Calculated properties

Pt$_2$Ni$_2$Si$_3$Ge (space group I4mm) by PET-OMat-S (machine-learned potential) -> Voigt–Reuss–Hill shear modulus 51.44 GPa, Young's modulus (Voigt–Reuss–Hill average) 139.2 GPa, maximum zone-centre vibrational frequency of the computational cell 410.8 cm^-1, energy relative to the composition-weighted average of PtNiSi$_2$ and PtNiGe$_2$ in their P4mm forms 7.030 meV per atom
CsKPdBr4 (space group Pmmm) by r2SCAN meta-GGA -> Voigt–Reuss–Hill shear modulus 6.17 GPa, Young's modulus (Voigt–Reuss–Hill average) 15.65 GPa, maximum zone-centre vibrational frequency of the computational cell 244.0 cm^-1, energy relative to the composition-weighted average of K$_2$PdBr$_4$ and Cs$_2$PdBr$_4$ in their P4/mmm forms 5.212 meV per atom
GaAl4 (space group C2/m) by MACE-MPA-0 (machine-learned potential) -> Voigt–Reuss–Hill shear modulus 22.34 GPa, Young's modulus (Voigt–Reuss–Hill average) 61.20 GPa
Al$_6$AsP$_2$Sb$_3$ (space group Cm) by SevenNet-l3i5 (machine-learned potential) -> Voigt–Reuss–Hill shear modulus 25.87 GPa, Young's modulus (Voigt–Reuss–Hill average) 67.57 GPa, maximum zone-centre vibrational frequency of the computational cell 367.4 cm^-1, energy relative to the composition-weighted average of Al$_2$AsSb and Al$_2$PSb in their R3m forms -0.346 meV per atom